DFT results

## the intermediate in the aqueous cleavage of the Al-Sb bond of AlCl2(H2O)-SbH2 (a cluster model of AlSb) by HF, 3 further explicit waters, etchant at 1 mol/L, a path on which the metal first binds the new group; at this point: with the bond whole and a new group other than water on the metal
B3LYP-D4/C-PCM results
Al-Sb bond distance (bond to the leaving group): 2.658 Å
interatomic distance between Al and F in the new bond: 1.728 Å
angle between the newly bound group and the leaving group at the reaction center: 110 degrees